| formula | space group | system | functional | result |
|---|---|---|---|---|
| MoSi2-type Ni2Ta | - | - | PBE | lowest zone-centre optic mode frequency (negative when imaginary) 169.1 cm-1 |
| K3As5O9 | P31m | - | MACE-MPA-0 (machine-learned potential) | lowest zone-centre optic mode frequency (negative when imaginary) 51.71 cm-1 |
| Ni8PtPd3 | C2/m | - | EAM (force field) | lowest zone-centre optic mode frequency (negative when imaginary) 71.64 cm-1 |
| ordered Al0.25In0.75As | P-43m | using the AlGa3As4 cell parameters | PET-OMat-S (machine-learned potential) | lowest zone-centre optic mode frequency (negative when imaginary) -41.66 cm-1 |
| AlInCuCo | P4mm | - | PET-OMat-S (machine-learned potential) | lowest zone-centre optic mode frequency (negative when imaginary) 101.2 cm-1 |
| GaInPAs | R3m | +1% biaxial strain parallel to (0001), zero out-of-plane strain | PET-OMat-S (machine-learned potential) | lowest zone-centre optic mode frequency (negative when imaginary) 54.19 cm-1 |
| HfMoN2 | P-6m2 | - | r2SCAN | lowest zone-centre optic mode frequency (negative when imaginary) 81.51 cm-1 |
| GaAl4P4As | R3m | at 2 GPa | r2SCAN | lowest zone-centre optic mode frequency (negative when imaginary) 60.07 cm-1; direction-averaged optical dielectric constant 7.853; long-wavelength index of refraction (isotropic average) 2.802; linear birefringence (e-ray index minus o-ray index) -0.006 |
| SrBF4I | F-43m | - | PET-MAD-S 1.6 (machine-learned potential) | lowest zone-centre optic mode frequency (negative when imaginary) 11.71 cm-1 |
| GaRePt2 | Fm-3m | - | SevenNet-0 (machine-learned potential) | lowest zone-centre optic mode frequency (negative when imaginary) 28.45 cm-1 |
| LiK2Sb | Cmcm | - | PBE | lowest zone-centre optic mode frequency (negative when imaginary) 57.77 cm-1 |
| wurtzite MgO | - | [0001] axis strained uniaxially by +2.4% | r2SCAN | lowest zone-centre optic mode frequency (negative when imaginary) 185.7 cm-1 |
| CuBaSF | P4/nmm | using the BaCuSeF cell parameters | LDA | lowest zone-centre optic mode frequency (negative when imaginary) 15.37 cm-1; direction-averaged optical dielectric constant 5.769; long-wavelength index of refraction (isotropic average) 2.402 |
| ordered Mg0.5Zn0.5O | R-3m | [1-100] axis strained uniaxially by +1% | PET-OMAD-S (machine-learned potential) | lowest zone-centre optic mode frequency (negative when imaginary) 161.9 cm-1 |
| SiWO5 | I4mm | - | PBEsol | lowest zone-centre optic mode frequency (negative when imaginary) -196.7 cm-1 |
| HfCe3O8 | C2/m | - | MACE-MPA-0+D3(BJ) (machine-learned potential) | lowest zone-centre optic mode frequency (negative when imaginary) 48.81 cm-1 |